ωB97M-V//r2SCAN+rVV10 gives B2H6 at the CH3-terminated Si(111) surface, one CH3 per topmost Si (associative (non-dissociative) adsorption at 0.87 nm⁻²) (remark: not checked against measurements) an adsorption energy, defined as E(adsorbate/surface) − E(surface) − E(free adsorbate) of -0.21 eV.

RPBE-D3//r2SCAN+rVV10 predicts that SiMe2Cl2 adsorbed on fluorinated monoclinic HfO2(-111), with 18.3 F per nm² (associative (non-dissociative) adsorption at 0.76 nm⁻²) (remark: not checked against measurements; the surface is metastable, as it has a lower form) has an adsorption energy, defined as E(adsorbate/surface) − E(surface) − E(free adsorbate) of -0.37 eV.

ωB97M-V//r2SCAN+rVV10 predicts that NH3 adsorption on the bare alpha-quartz SiO2(0001) slab capped by siloxane bridges (associative (non-dissociative) adsorption at 0.70 nm⁻²) (remark: not checked against measurements) has an adsorption energy, defined as E(adsorbate/surface) − E(surface) − E(free adsorbate) of -0.21 eV.

RPBE//rev-vdW-DF2 gives HCl adsorbed on Ir(111) (remark: the same calculation in rev-vdW-DF2 missed its lab check) an energy of adsorption (negative = exothermic) of 0.22 eV.

rev-vdW-DF2 predicts that H2 adsorbed on the Si-terminated CoSi2(111) surface precovered with 13.5 Si atoms/nm² (surface cell area 1.12 nm²) (remark: this method missed its lab check on clean surfaces) has an energy of adsorption (negative = exothermic) of -0.07 eV and an adsorption energy penalty vs. the clean surface (positive = weaker binding) of -0.02 eV.

r2SCAN+rVV10 gives atomic O adsorbed on TiN(111), with a full layer of NH in the places of the next N (1.08/nm² coverage) (remark: not checked against measurements; an idealized termination; a bond of the surface opens) an adsorption energy, defined as E(adsorbate/surface) − E(surface) − E(free adsorbate) of -5.10 eV and a ΔE_ads relative to ½ O2(g) of -2.27 eV.

ωB97M-V//r2SCAN+rVV10 predicts that AlCl3 adsorbed on a bare amorphous Al2O3 slab (associative (non-dissociative) adsorption at 0.90 nm⁻²) (remark: not checked against measurements; partly dissociated, with a bond stretched by over 18%; one small patch, and a learned potential made the glass; counts from the monomer, though the vapour can be largely dimers; a bond of the surface opens) has an adsorption energy, defined as E(adsorbate/surface) − E(surface) − E(free adsorbate) of -3.52 eV.

r2SCAN+rVV10//rev-vdW-DF2 gives Ru(PhEt)(chd) adsorbed on Ru(0001) precovered with 1.3 PhEt per nm² (1.59 nm² cell, PhEt: ethylbenzene, chd: 1,3-cyclohexadiene) (remark: the same calculation in rev-vdW-DF2 missed its lab check on clean surfaces) an energy of adsorption (negative = exothermic) of -1.61 eV and an adsorption energy penalty vs. the clean surface (positive = weaker binding) of 0.78 eV.

ωB97M-V//r2SCAN+rVV10 predicts that BCl3 adsorbed at the bare (0001) face of β-Si3N4 (associative (non-dissociative) adsorption at 0.67 nm⁻²) (remark: not checked against measurements; the surface is metastable, as it has a lower form; at best metastable, as a reacted form is lower in r2SCAN+rVV10) has an adsorption energy, defined as E(adsorbate/surface) − E(surface) − E(free adsorbate) of -1.89 eV.

rev-vdW-DF2 predicts that MoCl5 adsorbed on Mo(110) precovered with 5.3 Cl per nm² (1.12 nm² cell) (remark: this method missed its lab check on clean surfaces; the layer rearranges into a higher form than its reference, and a lower one may exist; it may split as it lands) has an energy of adsorption (negative = exothermic) of -4.60 eV.

HSE06-D3//r2SCAN+rVV10 gives GaMe3 adsorbed on bare rutile TiO2(110) (associative (non-dissociative) adsorption at 0.87 nm⁻²) (remark: not checked against measurements; depends on the slab's thickness; at best metastable, as a reacted form is lower in r2SCAN+rVV10) an adsorption energy, defined as E(adsorbate/surface) − E(surface) − E(free adsorbate) of -1.00 eV.